We ran DFT-PBEsol on Cd4Se3Te [Pmm2] (on the lattice of Hg4Se3Te) and found that its G_Hill is 15.49 GPa, its Hill-averaged Young's modulus is 41.59 GPa, its Poisson's ratio (Voigt–Reuss–Hill average) is 0.343, its polycrystalline longitudinal sound velocity is 3.409 km s⁻¹ and its polycrystalline transverse sound velocity is 1.668 km s⁻¹. We ran DFT (LDA) on Cd2Ta3 [P4/mbm] and found that its DOS within ~0.2 eV of EF is 0.830 states/eV per atom. When Er2Fe3Ge5 [Ibam] is calculated with DFT-PBE, the V/N is 16.1 Å^3/atom. We ran MACE-MPA-0 (machine-learned potential) on CuGaSn2O6 [R3] (remark: without LO-TO splitting) and found that its maximum zone-center phonon frequency (no LO-TO splitting) is 568 cm-1.